Compound	Space group	Case	Functional	Surface formation energy [J/m²]
Ti5CN4	I4/mmm	(110) surface, 8.4 Å film	PET-OMAD-S (machine-learned potential)	1.48
tetragonal IrNiSn4	P4/mmm	(101) surface, d_slab = 10.9 Å	GGA-PBEsol	0.78